Calculated properties

The reaction O-[C4H12NSi]* + HfCp2Cl2 → O-Hf(C5H5)2Cl* + [C4H12NSi]Cl (HfCp2Cl2 = dichlorobis(cyclopentadienyl)hafnium) at a full inhibitor layer of bis(dimethylamino)dimethylsilane (bound by SiMe2(NMe2)2 + H* → SiC4H12N* + C2H7N; 2.1 per nm²), less one molecule per cell, on amorphous SiO2 with 4.1 OH per nm² (1.45 nm² cell, gas at 10 Pa) was studied in transition-state theory on optB88-vdW//r2SCAN+rVV10 (remark: not checked against measurements; a spectator ligand has slipped on or left its metal; one patch of a glass that a learned potential made; the reference layer relaxed to a lower form; the slab has a lower form; with estimated vibrations), where its log10 of the site-normalised net rate (s⁻¹) at 150 °C, parallel reactions not considered equals -23.4, its log10 of the site-normalised net rate (s⁻¹) at 250 °C, parallel reactions not considered equals -19.4 and its log10 of the site-normalised net rate (s⁻¹) at 350 °C, parallel reactions not considered equals -16.6.

The reaction GeCl2(g) + Cl* → GeCl3* (insertion in a surface bond) at a surface Si atom on Cl-covered Si(111) (1.15 nm² cell) was studied in RPBE//r2SCAN+rVV10 (remark: not checked against measurements), where its energy barrier relative to the adsorbed reactants equals 2.12 eV, its TS energy relative to isolated reactants equals 2.26 eV, its reverse barrier height equals 0.80 eV and its largest energy rise from any state to any later state along the reaction coordinate equals 2.26 eV.